First-principles data

compound, case, functional, remark, result
c-indium oxide, "(V_{In} + Ga_{In}) complex, charge -1, on the In site with 6 O at 2.13 to 2.23 Å, atom: In with 5 O at 2.05 to 2.22 Å, 3.4 Å from the defect", PBEsol ΔSCF on r²SCAN geometries, "such values missed their lab check, which had only other elements", core-level In 3d binding-energy shift (relative to the same site in the perfect crystal) -0.22 eV; core-level In 3d binding-energy shift (relative to the mean over In's sites in the perfect crystal) -0.21 eV
amorphous In-Ga-Zn-O (In:Ga:Zn = 1:1:4), "In atom (with a share of the trapped electrons; neighbours O at 2.08, 2.15, 2.24, 2.41 and 2.48 Å; nearest metal Ga at 2.58 Å; 1.77 Å from the defect) at an O vacancy with one H 4.2 Å away (charge -1; as H on metal; the missing O was bonded to 1 In and 3 Zn; the metals nearest to the vacant site are Ga at 1.5 Å, In at 1.8 Å, Zn at 2.5 Å, Zn at 2.6 Å and Zn at 3.3 Å)", LAK ΔSCF on r²SCAN geometries, "not checked against measurements; a learned potential made the glass; metals trap two of the electrons, and in HSE06 such forms are almost never as stable as charge +1; without the cell's charged background, about 0.2 eV higher per unit of positive charge", core-level In 3d binding-energy shift (relative to its element's mean in the defect-free film) -0.58 eV
amorphous In-Ga oxide (In:Ga = 2:1), "In atom (with a share of the trapped electrons; neighbours O at 2.12, 2.19, 2.26, 2.45 and 2.65 Å; nearest metal Ga at 2.79 Å; 1.64 Å from the defect) at an O vacancy (charge 0; the missing O was bonded to 2 In and 1 Ga; nearest metals In at 1.6 Å, Ga at 1.7 Å, In at 2.6 Å, In at 3.3 Å and In at 3.6 Å)", HSE06 ΔSCF on r²SCAN geometries, not checked against measurements; a learned potential made the glass, core-level In 3d binding-energy shift (relative to its element's mean in the defect-free film) -0.07 eV
a-InZnO (In:Zn = 2:1), "In atom (with a share of the trapped electrons; neighbours O at 2.15, 2.23, 2.25 and 2.37 Å; nearest metal In at 3.02 Å; 3.83 Å from the defect) at interstitial H (charge -1; as a hydroxyl; nearest metals In at 2.6 Å, In at 2.8 Å, In at 2.8 Å, In at 2.8 Å and In at 3.2 Å)", LAK ΔSCF on r²SCAN geometries, "not checked against measurements; a learned potential made the glass; it may ionize in a larger cell; metals trap two of the electrons, and in HSE06 such forms are almost never as stable as charge +1; includes a lasting rearrangement of the glass; without the cell's charged background, about 0.2 eV higher per unit of positive charge", core-level In 3d binding-energy shift (relative to its element's mean in the defect-free film) -0.03 eV
amorphous In-Ga-Zn-O (In:Ga:Zn = 3:2:1), "In atom (neighbours O at 2.12, 2.13, 2.13, 2.17 and 2.18 Å; nearest metal Zn at 2.99 Å; 2.37 Å from the defect) at an O vacancy (charge +2; the missing O was bonded to 2 In and 1 Ga; nearest metals Ga at 2.1 Å, In at 2.4 Å, In at 2.4 Å, In at 3.5 Å and Ga at 3.7 Å)", r²SCAN ΔSCF, "not checked against measurements; a learned potential made the glass; without the cell's charged background, about 0.2 eV higher per unit of positive charge", core-level In 3d binding-energy shift (relative to its element's mean in the defect-free film) 0.17 eV
amorphous In-Ga-Zn-O (In:Ga:Zn = 4:1:1), "In atom (with a share of the trapped electrons; neighbours O at 2.18, 2.19, 2.23 and 2.56 Å; nearest metal In at 2.95 Å; 1.73 Å from the defect) at an O vacancy with one H 3.5 Å away (charge -1; as H on metal; the missing O was bonded to 2 In and 1 Ga; the metals nearest to the vacant site are In at 1.7 Å, In at 1.8 Å, In at 2.1 Å, In at 3.0 Å and In at 3.6 Å)", LAK ΔSCF on r²SCAN geometries, "not checked against measurements; a learned potential made the glass; it may ionize in a larger cell; metals trap two of the electrons, and in HSE06 such forms are almost never as stable as charge +1; without the cell's charged background, about 0.2 eV higher per unit of positive charge", core-level In 3d binding-energy shift (relative to its element's mean in the defect-free film) -0.26 eV
HfO2 on In2O3 (both amorphous), In atom (bonded to 4 O at 2.04 to 2.20 Å and 2 F at 2.30 to 2.37 Å; bonded to the added F; 4.4 Å into the amorphous In2O3 from the interface) at an O vacancy with added 2 F (charge 0; 5.5 Å into the amorphous In2O3 from the interface) in a stack, PBEsol ΔSCF on HSE06 geometries, atoms' shifts narrowly missed their lab check; one small model of the interface; includes a wider rearrangement of the stack, core-level In 3d binding-energy shift (relative to the same atom without the defect) 0.25 eV; initial-state part of the In 3d shift (relative to the same atom without the defect) 0.17 eV; final-state (screening) part of the In 3d shift (relative to the same atom without the defect) 0.08 eV
amorphous In-Ga-Zn-O (In:Ga:Zn = 1:3:2), "In atom (with a share of the trapped electrons; neighbours O at 2.09, 2.13 and 2.19 Å; nearest metal Zn at 2.59 Å; 1.83 Å from the defect) at an O vacancy (charge 0; the missing O was bonded to 2 In, 1 Ga and 1 Zn; nearest metals In at 1.8 Å, Zn at 1.9 Å, In at 2.3 Å, Zn at 3.2 Å and Ga at 3.2 Å)", r²SCAN ΔSCF, not checked against measurements; a learned potential made the glass; includes a lasting rearrangement of the glass, core-level In 3d binding-energy shift (relative to its element's mean in the defect-free film) -0.60 eV
a-InGaO (In:Ga = 1:2), "In atom (neighbours O at 2.12, 2.15, 2.17, 2.19, 2.29 and 2.31 Å; nearest metal Ga at 3.15 Å), sample 3, generated by quenching, no defect introduced", r²SCAN ΔSCF, not checked against measurements; a learned potential made the glass, core-level In 3d binding-energy shift (relative to its element's mean in the defect-free film) 0.18 eV
amorphous In-Zn oxide (In:Zn = 1:1), "In atom (neighbours O at 2.15, 2.19, 2.20, 2.24 and 2.28 Å; H at 1.91 Å; nearest metal Zn at 3.14 Å; 1.91 Å from the defect) at an O vacancy holding two H (charge +2; as one H on metal and a hydroxyl; the missing O was bonded to 3 In; nearest metals In at 1.9 Å, In at 2.3 Å, In at 2.7 Å, Zn at 3.3 Å and Zn at 3.4 Å)", HSE06 ΔSCF on r²SCAN geometries, "not checked against measurements; a learned potential made the glass; includes a lasting rearrangement of the glass; without the cell's charged background, about 0.2 eV higher per unit of positive charge", core-level In 3d binding-energy shift (relative to its element's mean in the defect-free film) 0.15 eV
amorphous In-Ga-Zn-O (In:Ga:Zn = 1:2:1), "In atom (neighbours O at 2.06, 2.09, 2.20 and 2.28 Å; H at 1.78 Å; nearest metal Ga at 3.04 Å; 1.78 Å from the defect) at an O vacancy with one H 3.9 Å away (charge -1; as H on metal; the missing O was bonded to 1 In and 2 Ga; the metals nearest to the vacant site are In at 1.4 Å, Ga at 1.7 Å, Zn at 2.2 Å, Ga at 2.8 Å and Zn at 3.6 Å)", HSE06 ΔSCF on r²SCAN geometries, "not checked against measurements; a learned potential made the glass; metals trap two of the electrons, and in HSE06 such forms are almost never as stable as charge +1; without the cell's charged background, about 0.2 eV higher per unit of positive charge", core-level In 3d binding-energy shift (relative to its element's mean in the defect-free film) 0.01 eV
amorphous In-Ga-Zn-O (In:Ga:Zn = 1:4:1), "In atom (neighbours O at 2.18, 2.20, 2.21, 2.26 and 2.47 Å; H at 1.78 Å; nearest metal Zn at 3.24 Å; 1.78 Å from the defect) at an O vacancy holding two H (charge 0; as two H on metals; the missing O was bonded to 1 In, 1 Ga and 1 Zn; nearest metals Zn at 2.1 Å, Ga at 2.2 Å, In at 2.6 Å, Ga at 2.8 Å and Zn at 3.1 Å)", HSE06 ΔSCF on r²SCAN geometries, not checked against measurements; a learned potential made the glass, core-level In 3d binding-energy shift (relative to its element's mean in the defect-free film) -0.29 eV
amorphous In-Ga-Zn-O (In:Ga:Zn = 3:1:1), "In atom (with a share of the trapped electrons; neighbours O at 2.14, 2.18, 2.22 and 2.23 Å; nearest metal Ga at 2.60 Å; 2.26 Å from the defect) at an O vacancy holding one H (charge -1; as H on metal; the missing O was bonded to 3 In and 1 Zn; nearest metals In at 2.0 Å, Zn at 2.2 Å, In at 2.3 Å, In at 2.3 Å and Ga at 3.0 Å)", LAK ΔSCF on r²SCAN geometries, "not checked against measurements; a learned potential made the glass; it may ionize in a larger cell; metals trap two of the electrons, and in HSE06 such forms are almost never as stable as charge +1; includes a lasting rearrangement of the glass; without the cell's charged background, about 0.2 eV higher per unit of positive charge", core-level In 3d binding-energy shift (relative to its element's mean in the defect-free film) -0.70 eV
amorphous In-Ga-Zn-O (In:Ga:Zn = 10:1:1), "In atom (with a share of the trapped electrons; neighbours O at 2.15, 2.16, 2.17 and 2.39 Å; nearest metal In at 2.96 Å; 2.18 Å from the defect) at an O vacancy holding one H (charge -1; as H on metal; the missing O was bonded to 3 In; nearest metals In at 1.8 Å, In at 2.2 Å, In at 2.2 Å, In at 2.9 Å and In at 3.6 Å)", HSE06 ΔSCF on r²SCAN geometries, "not checked against measurements; a learned potential made the glass; it may ionize in a larger cell; metals trap two of the electrons, and in HSE06 such forms are almost never as stable as charge +1; without the cell's charged background, about 0.2 eV higher per unit of positive charge", core-level In 3d binding-energy shift (relative to its element's mean in the defect-free film) -0.62 eV
a-InGaO (In:Ga = 3:1), "In atom (neighbours O at 2.09, 2.16, 2.18, 2.21 and 2.29 Å; H at 1.92 Å; nearest metal In at 3.15 Å; 1.92 Å from the defect) at an O vacancy holding two H (charge +2; as one H on metal and a hydroxyl; the missing O was bonded to 3 In and 1 Ga; nearest metals In at 2.1 Å, Ga at 2.2 Å, In at 2.2 Å, In at 2.5 Å and In at 3.4 Å)", r²SCAN ΔSCF, "not checked against measurements; a learned potential made the glass; without the cell's charged background, about 0.2 eV higher per unit of positive charge", core-level In 3d binding-energy shift (relative to its element's mean in the defect-free film) 0.02 eV
amorphous In-Ga-Zn-O (In:Ga:Zn = 5:1:6), "In atom (neighbours O at 2.06, 2.15, 2.18 and 2.32 Å; H at 1.81 Å; nearest metal Zn at 3.10 Å; 1.81 Å from the defect) at an O vacancy with one H 2.5 Å away (charge -1; as H on metal; the missing O was bonded to 3 In; the metals nearest to the vacant site are In at 1.9 Å, In at 2.2 Å, In at 2.4 Å, In at 2.5 Å and Ga at 3.6 Å)", HSE06 ΔSCF on r²SCAN geometries, "not checked against measurements; a learned potential made the glass; it may ionize in a larger cell; metals trap two of the electrons, and in HSE06 such forms are almost never as stable as charge +1; includes a lasting rearrangement of the glass; without the cell's charged background, about 0.2 eV higher per unit of positive charge", core-level In 3d binding-energy shift (relative to its element's mean in the defect-free film) 0.23 eV